Computed values

Calculations on the reaction 13/2 RhSi(s) + Rh(acac)(CO)2(g) → 3/2 Rh5Si3(s) + 2 SiO2(s) + 21/4 C(s) + 7/4 CH4(g) (acac: acetylacetonate) with RPBE//rev-vdW-DF2 (remark: this method missed its lab check, putting depositions too far uphill) yield an electronic energy of reaction of -8.37 eV, a reaction free energy at 200 °C with each gas at 1 bar of -8.19 eV, a reaction free energy at 300 °C with each gas at 1 bar of -8.15 eV and a reaction free energy at 400 °C with each gas at 1 bar of -8.10 eV. Calculations on the reaction Ni(iPr-dad)2(g) + 4 SiH3Cl(g) → NiSi2(s) + iPr-dad(g) + CH3CHCH2(g) + CH2CCH2(g) + 2 SiCl2(g) + 2 HCN(g) + 8 H2(g) (iPr-dad: 1,4-diisopropyl-1,4-diazabutadiene) with rev-vdW-DF2 (remark: this method missed its lab check, putting depositions too far uphill) yield an electronic energy of reaction of 7.69 eV, a reaction free energy at 200 °C with each gas at 1 bar of -0.30 eV, a reaction free energy at 300 °C with each gas at 1 bar of -1.73 eV and a reaction free energy at 400 °C with each gas at 1 bar of -3.17 eV. With r2SCAN+rVV10//rev-vdW-DF2, we obtain for the reaction RhCp(CO)2(g) + 23/12 O2(g) → Rh(s) + 2/3 CpH(g) + 5/3 CO2(g) + 2 CO(g) + 1/2 H2O(g) (remark: this method missed its lab check, putting depositions too far uphill) an electronic energy of reaction of -6.44 eV, a reaction free energy at 200 °C with each gas at 1 bar of -7.73 eV, a reaction free energy at 300 °C with each gas at 1 bar of -7.98 eV and a reaction free energy at 400 °C with each gas at 1 bar of -8.23 eV. With RPBE//rev-vdW-DF2, we obtain for the reaction 2 Mo(s) + NH3(g) → Mo2N(s) + 3/2 H2(g) (remark: not checked against measurements) an electronic energy of reaction of 0.37 eV, a reaction free energy at 200 °C with each gas at 1 bar of -0.12 eV, a reaction free energy at 300 °C with each gas at 1 bar of -0.16 eV and a reaction free energy at 400 °C with each gas at 1 bar of -0.20 eV. Calculations on the reaction Ru(cod)(CO)3(g) + 2 CH3OH(g) → Ru(s) + 4 C2H4(g) + 2 HCHO(g) + 3 CO(g) (cod: 1,5-cyclooctadiene) with r2SCAN+rVV10//rev-vdW-DF2 (remark: this method missed its lab check, putting depositions too far uphill) yield an electronic energy of reaction of 6.68 eV, a reaction free energy at 200 °C with each gas at 1 bar of 1.42 eV, a reaction free energy at 300 °C with each gas at 1 bar of 0.46 eV and a reaction free energy at 400 °C with each gas at 1 bar of -0.49 eV. Calculations on the reaction Mo(PhEt)2(g) + 16 O2(g) → Mo(s) + 16 CO2(g) + 10 H2(g) (PhEt: ethylbenzene) with optB88-vdW//rev-vdW-DF2 (remark: this method missed its lab check, putting depositions too far uphill) yield an electronic energy of reaction of -62.63 eV, a reaction free energy at 200 °C with each gas at 1 bar of -68.92 eV, a reaction free energy at 300 °C with each gas at 1 bar of -69.94 eV and a reaction free energy at 400 °C with each gas at 1 bar of -71.00 eV. Calculations on the gas-to-solid reaction forming one TiSi₂(s) from TiI₄(g) and 4 SiH₂I₂(g), with 2 SiI₂(g) and 8 HI(g) as by-products with r2SCAN+rVV10//rev-vdW-DF2 (remark: this method missed its lab check, putting depositions too far uphill) yield an electronic energy of reaction of 8.72 eV, a reaction free energy at 200 °C with each gas at 1 bar of 5.24 eV, a reaction free energy at 300 °C with each gas at 1 bar of 4.60 eV and a reaction free energy at 400 °C with each gas at 1 bar of 3.96 eV. With r2SCAN+rVV10//rev-vdW-DF2, we obtain for the reaction TaI₅(gas) + 13/8 Si₂H₆(gas) ⟶ TaSi₂(solid) + 5/4 SiI₄(gas) + 39/8 H₂(gas) (remark: this method missed its lab check, putting depositions too far uphill) an electronic energy of reaction of -1.90 eV, a reaction free energy at 200 °C with each gas at 1 bar of -3.67 eV, a reaction free energy at 300 °C with each gas at 1 bar of -3.99 eV and a reaction free energy at 400 °C with each gas at 1 bar of -4.33 eV. Calculations on the reaction 2 Co(CO)3(NO)(g) + 9 AlH(CH3)2(g) → Co2Al9(s) + 2 HCN(g) + 8 CO(g) + 19/2 H2(g) + 14 CH3(g) with rev-vdW-DF2 (remark: this method missed its lab check, putting depositions too far uphill) yield an electronic energy of reaction of 25.86 eV, a reaction free energy at 200 °C with each gas at 1 bar of 10.88 eV, a reaction free energy at 300 °C with each gas at 1 bar of 8.23 eV and a reaction free energy at 400 °C with each gas at 1 bar of 5.61 eV. Calculations on the reaction 4 [Al(N(CH3)2)3]2(g) + TaI5(g) → Al3Ta(s) + 5 Al(N(CH3)2)2I(g) + 7 HN(CH3)2(g) + 7 CH3NCH2(g) with r2SCAN+rVV10//rev-vdW-DF2 (remark: this method missed its lab check, putting depositions too far uphill) yield an electronic energy of reaction of 17.70 eV, a reaction free energy at 200 °C with each gas at 1 bar of 4.86 eV, a reaction free energy at 300 °C with each gas at 1 bar of 2.38 eV and a reaction free energy at 400 °C with each gas at 1 bar of -0.08 eV. With optB88-vdW//rev-vdW-DF2, we obtain for the reaction Co(CO)3(NO)(g) → Co(s) + C(s) + 2 CO2(g) + 1/2 N2(g) (remark: this method missed its lab check, putting depositions too far uphill) an electronic energy of reaction of -2.75 eV, a reaction free energy at 200 °C with each gas at 1 bar of -3.40 eV, a reaction free energy at 300 °C with each gas at 1 bar of -3.53 eV and a reaction free energy at 400 °C with each gas at 1 bar of -3.66 eV. Calculations on the reaction 1/2 Co2(CO)8(g) + 2/3 Si3H8(g) → CoSi2(s) + 4 CO(g) + 8/3 H2(g) with optB88-vdW//rev-vdW-DF2 (remark: this method missed its lab check, putting depositions too far uphill) yield an electronic energy of reaction of 1.53 eV, a reaction free energy at 200 °C with each gas at 1 bar of -2.07 eV, a reaction free energy at 300 °C with each gas at 1 bar of -2.75 eV and a reaction free energy at 400 °C with each gas at 1 bar of -3.42 eV. Calculations on the reaction Nb(N(CH3)2)5(g) + 2 SiHCl3(g) → NbSi2(s) + 5 CH3NCH2(g) + 1/2 H2(g) + 6 HCl(g) with optB88-vdW//rev-vdW-DF2 (remark: this method missed its lab check, putting depositions too far uphill) yield an electronic energy of reaction of 10.10 eV, a reaction free energy at 200 °C with each gas at 1 bar of 3.19 eV, a reaction free energy at 300 °C with each gas at 1 bar of 1.93 eV and a reaction free energy at 400 °C with each gas at 1 bar of 0.68 eV. Calculations on the reaction 3 Al(C2H5)3(g) + RhF6(g) → RhAl(s) + 2 AlF3(g) + 9 C2H4(g) + 9/2 H2(g) with optB88-vdW//rev-vdW-DF2 (remark: this method missed its lab check, putting depositions too far uphill) yield an electronic energy of reaction of -8.98 eV, a reaction free energy at 200 °C with each gas at 1 bar of -17.45 eV, a reaction free energy at 300 °C with each gas at 1 bar of -18.94 eV and a reaction free energy at 400 °C with each gas at 1 bar of -20.42 eV. Calculations on the reaction 3 IrCp(CO)2(g) + 5/2 Si2H6(g) → Ir3Si5(s) + 3 CpH(g) + 6 CO(g) + 6 H2(g) with r2SCAN+rVV10//rev-vdW-DF2 (remark: this method missed its lab check, putting depositions too far uphill) yield an electronic energy of reaction of -2.62 eV, a reaction free energy at 200 °C with each gas at 1 bar of -8.38 eV, a reaction free energy at 300 °C with each gas at 1 bar of -9.50 eV and a reaction free energy at 400 °C with each gas at 1 bar of -10.60 eV. Calculations on the reaction Ir(Me-amd)(CO)2(g) → Ir(s) + CH3CHNCH3(g) + HCN(g) + 2 CO(g) + 1/2 H2(g) (Me-amd: N,N'-dimethylacetamidinate) with r2SCAN+rVV10//rev-vdW-DF2 (remark: this method missed its lab check, putting depositions too far uphill) yield an electronic energy of reaction of 3.29 eV, a reaction free energy at 200 °C with each gas at 1 bar of 0.57 eV, a reaction free energy at 300 °C with each gas at 1 bar of 0.08 eV and a reaction free energy at 400 °C with each gas at 1 bar of -0.41 eV. Calculations on the reaction 2 Ni(iPr-dad)2(g) + SiCl4(g) + 2 H2(g) → Ni2Si(s) + 4 iPr-dad(g) + 4 HCl(g) (iPr-dad: 1,4-diisopropyl-1,4-diazabutadiene) with r2SCAN+rVV10//rev-vdW-DF2 (remark: this method missed its lab check, putting depositions too far uphill) yield an electronic energy of reaction of 3.38 eV, a reaction free energy at 200 °C with each gas at 1 bar of 0.27 eV, a reaction free energy at 300 °C with each gas at 1 bar of -0.35 eV and a reaction free energy at 400 °C with each gas at 1 bar of -0.96 eV. Calculations on the reaction 3 Rh(Me-amd)(CO)2(g) + 4/3 Si3H8(g) → Rh3Si4(s) + 3/2 CH3CHNCH3(g) + 3/2 CH3NCCH2(g) + 3 HCN(g) + 6 CO(g) + 25/3 H2(g) (Me-amd: N,N'-dimethylacetamidinate) with rev-vdW-DF2 (remark: this method missed its lab check, putting depositions too far uphill) yield an electronic energy of reaction of 5.66 eV, a reaction free energy at 200 °C with each gas at 1 bar of -5.77 eV, a reaction free energy at 300 °C with each gas at 1 bar of -7.81 eV and a reaction free energy at 400 °C with each gas at 1 bar of -9.86 eV. With RPBE//rev-vdW-DF2, we obtain for the reaction Ti(C6H6)2(g) + Al(C2H5)3(g) → TiAl(s) + 3/2 C6H6(g) + 9/2 C2H4(g) (remark: this method missed its lab check, putting depositions too far uphill) an electronic energy of reaction of 1.21 eV, a reaction free energy at 200 °C with each gas at 1 bar of -1.71 eV, a reaction free energy at 300 °C with each gas at 1 bar of -2.27 eV and a reaction free energy at 400 °C with each gas at 1 bar of -2.83 eV. With optB88-vdW//rev-vdW-DF2, we obtain for the reaction 3 MoO2Cl2(g) + SiCl4(g) + 11 H2(g) → Mo3Si(s) + 10 HCl(g) + 6 H2O(g) (remark: this method missed its lab check, putting depositions too far uphill) an electronic energy of reaction of 4.59 eV, a reaction free energy at 200 °C with each gas at 1 bar of 4.47 eV, a reaction free energy at 300 °C with each gas at 1 bar of 4.21 eV and a reaction free energy at 400 °C with each gas at 1 bar of 3.97 eV. With RPBE//rev-vdW-DF2, we obtain for the reaction 6 Al(N(CH3)2)3(g) + 1/2 [ScBr3]2(g) → Al3Sc(s) + 3 AlBr(g) + 18 CH3NCH2(g) + 9 H2(g) (remark: this method missed its lab check, putting depositions too far uphill) an electronic energy of reaction of 25.37 eV, a reaction free energy at 200 °C with each gas at 1 bar of 5.18 eV, a reaction free energy at 300 °C with each gas at 1 bar of 1.66 eV and a reaction free energy at 400 °C with each gas at 1 bar of -1.88 eV. With RPBE//rev-vdW-DF2, we obtain for the reaction Ru(acac)2(CO)2(g) + SiH4(g) → RuSi(s) + 2 CH3CHO(g) + 2 C2H4(g) + 4 CO(g) + H2(g) (acac: acetylacetonate) (remark: this method missed its lab check, putting depositions too far uphill) an electronic energy of reaction of 3.46 eV, a reaction free energy at 200 °C with each gas at 1 bar of -2.24 eV, a reaction free energy at 300 °C with each gas at 1 bar of -3.33 eV and a reaction free energy at 400 °C with each gas at 1 bar of -4.41 eV. Calculations on the reaction WOF4(g) + 5 SiH2I2(g) → WSi2(s) + 2 SiF2(g) + SiO(g) + 10 HI(g) with optB88-vdW//rev-vdW-DF2 (remark: this method missed its lab check, putting depositions too far uphill) yield an electronic energy of reaction of 7.25 eV, a reaction free energy at 200 °C with each gas at 1 bar of 2.38 eV, a reaction free energy at 300 °C with each gas at 1 bar of 1.48 eV and a reaction free energy at 400 °C with each gas at 1 bar of 0.58 eV. With RPBE//rev-vdW-DF2, we obtain for the reaction Ni(iPr-dad)2(g) + 2 SiH2Cl2(g) → NiSi(s) + SiCl2(g) + 2 CH3CN(g) + 5 C2H2(g) + 2 HCN(g) + 8 H2(g) + 2 HCl(g) (iPr-dad: 1,4-diisopropyl-1,4-diazabutadiene) (remark: this method missed its lab check, putting depositions too far uphill) an electronic energy of reaction of 18.39 eV, a reaction free energy at 200 °C with each gas at 1 bar of 3.91 eV, a reaction free energy at 300 °C with each gas at 1 bar of 1.40 eV and a reaction free energy at 400 °C with each gas at 1 bar of -1.13 eV. With RPBE//rev-vdW-DF2, we obtain for the reaction Cu(acac)2(g) + 4 Al(C2H5)3(g) → CuAl2(s) + 2 Al(C2H5)2(acac)(g) + 8 C2H4(g) + 4 H2(g) (acac: acetylacetonate) (remark: this method missed its lab check, putting depositions too far uphill) an electronic energy of reaction of 1.13 eV, a reaction free energy at 200 °C with each gas at 1 bar of -5.20 eV, a reaction free energy at 300 °C with each gas at 1 bar of -6.30 eV and a reaction free energy at 400 °C with each gas at 1 bar of -7.39 eV. With optB88-vdW//rev-vdW-DF2, we obtain for the reaction Ni(CH2CHCH2)2(g) → Ni(s) + CH3CHCH2(g) + CH2CCH2(g) (remark: this method missed its lab check, putting depositions too far uphill) an electronic energy of reaction of 0.18 eV, a reaction free energy at 200 °C with each gas at 1 bar of -0.73 eV, a reaction free energy at 300 °C with each gas at 1 bar of -0.91 eV and a reaction free energy at 400 °C with each gas at 1 bar of -1.08 eV. Calculations on the reaction Pt(MeCp)(CH3)3(g) + SiH4(g) → PtSi(s) + cyclo[C(CH2)CHCHCHCH](g) + 3/2 C2H4(g) + 4 H2(g) with RPBE//rev-vdW-DF2 (remark: this method missed its lab check, putting depositions too far uphill) yield an electronic energy of reaction of 0.04 eV, a reaction free energy at 200 °C with each gas at 1 bar of -3.11 eV, a reaction free energy at 300 °C with each gas at 1 bar of -3.65 eV and a reaction free energy at 400 °C with each gas at 1 bar of -4.20 eV. Calculations on the reaction 3/2 Mo3Si(s) + MoF6(g) → 11/2 Mo(s) + 3/2 SiF4(g) with optB88-vdW//rev-vdW-DF2 (remark: this method missed its lab check, putting depositions too far uphill) yield an electronic energy of reaction of -4.38 eV, a reaction free energy at 200 °C with each gas at 1 bar of -4.70 eV, a reaction free energy at 300 °C with each gas at 1 bar of -4.77 eV and a reaction free energy at 400 °C with each gas at 1 bar of -4.84 eV. Calculations on the reaction TiBr4(g) + 1/2 H2(g) + NH3(g) → TiN(s) + 4 HBr(g) with r2SCAN+rVV10//rev-vdW-DF2 (remark: this method missed its lab check, putting depositions too far uphill) yield an electronic energy of reaction of 2.09 eV, a reaction free energy at 200 °C with each gas at 1 bar of 0.92 eV, a reaction free energy at 300 °C with each gas at 1 bar of 0.75 eV and a reaction free energy at 400 °C with each gas at 1 bar of 0.58 eV. With rev-vdW-DF2, we obtain for the reaction MoCl5(g) + 13/2 Si2Cl6(g) → MoSi2(s) + 11 SiCl4(g) (remark: this method missed its lab check, putting depositions too far uphill) an electronic energy of reaction of -5.01 eV, a reaction free energy at 200 °C with each gas at 1 bar of -6.71 eV, a reaction free energy at 300 °C with each gas at 1 bar of -7.01 eV and a reaction free energy at 400 °C with each gas at 1 bar of -7.30 eV. Calculations on the reaction TiCpCl3(g) + 15/2 [AlH(CH3)2]2(g) → Al3Ti(s) + AlCp(g) + 10 Al(CH3)3(g) + AlCl3(g) + 15/2 H2(g) with optB88-vdW//rev-vdW-DF2 (remark: this method missed its lab check, putting depositions too far uphill) yield an electronic energy of reaction of 6.63 eV, a reaction free energy at 200 °C with each gas at 1 bar of -1.37 eV, a reaction free energy at 300 °C with each gas at 1 bar of -2.89 eV and a reaction free energy at 400 °C with each gas at 1 bar of -4.41 eV.